DFT results

When the Pb_Tl defect in PdAgTl2Cl6 (space group Fm-3m) (1 of 8 replaced) is calculated with HSE06 (remark: doubtful), the substitution energy is 0.12 eV. We ran r2SCAN on SrY4In5 (space group P4/mmm) and found that its volume is 27.7 Å³/atom.